DFT results

Compound; System; Functional; Remark; Chemisorption or physisorption energy (negative if bound) [eV]; Shift in adsorption energy vs. the clean surface (positive if weaker) [eV]
MoF6 on CH3-precovered Mo(110) (3.6 CH3/nm²); in-plane cell area 1.12 nm²; RPBE//rev-vdW-DF2; "the same calculation in rev-vdW-DF2 missed its lab check on clean surfaces; it may split as it lands"; -1.71; -0.25